{"compound": "Cu3 Mn1 Pt12", "space_group": "No. 123", "method": "r2SCAN", "PDOS(EF) of manganese 3d orbitals per eV per atom of Mn": 0.24, "PDOS(EF) of platinum 5d orbitals per eV per atom of Pt": 0.80, "PDOS(EF) of copper 3d orbitals per eV per atom of Cu": 0.27}
{"compound": "Cu1 K2 Nb1 S4", "space_group": "No. 70", "method": "r2SCAN + spin-orbit coupling", "r2SCAN+SOC band gap [eV]": 1.70}
{"compound": "As2 Sb1 Y3", "space_group": "No. 71", "method": "r2SCAN+rVV10", "average net Bader charge per Y atom [e]": 1.79, "average net Bader charge per Sb atom [e]": -1.70, "average net Bader charge per As atom [e]": -1.84}
{"compound": "Br1 Eu2 H2 I1", "space_group": "No. 99", "method": "HSE06", "calculated smallest direct gap [eV]": 2.55, "calculated band gap with SOC [eV]": 2.27}
{"compound": "La2 Pt1 Rh3", "space_group": "No. 166", "method": "r2SCAN", "elastic shear modulus [GPa]": 49.2, "E [GPa]": 133, "Poisson ratio (ν)": 0.35, "density ρ [g/cm^3]": 11.4, "inverse volume compressibility [GPa]": 149, "AU": 0.58}
{"compound": "Cs2RbH3", "space_group": "I4/mmm", "method": "r2SCAN+rVV10", "electric field gradient Vzz at Cs [×10²¹ V/m²]": 0.77, "asymmetry parameter η of the Cs EFG tensor": 0.00, "magnitude of the Cs quadrupole coupling constant [MHz]": 0.064, "highest zero-field quadrupole resonance frequency of the Cs nuclei [MHz]": 0.014, "electric field gradient Vzz at Rb [×10²¹ V/m²]": -1.35, "asymmetry parameter η of the Rb EFG tensor": 0.00}
{"compound": "Cu6 Se8 Sn1 W1", "space_group": "No. 216", "method": "r2SCAN", "average net Bader charge per Cu atom [e]": 0.41, "average net Bader charge per Sn atom [e]": 1.23, "average net Bader charge per W atom [e]": 1.25, "average net Bader charge per Se atom [e]": -0.62}
{"compound": "Al1 Ti1 Zr2", "space_group": "No. 225", "method": "r2SCAN", "interband contribution to ε2 at 3 eV": 19, "interband contribution to ε2 at 5 eV": 7.4}